{"formula": "tetragonal strontium titanate(100) slab", "sg": "I4/mcm", "case": "5.5 Å thin film", "xc": "CHGNet 0.3.0+D3(BJ) (machine-learned potential)", "surface formation energy [J/m^2]": 1.08}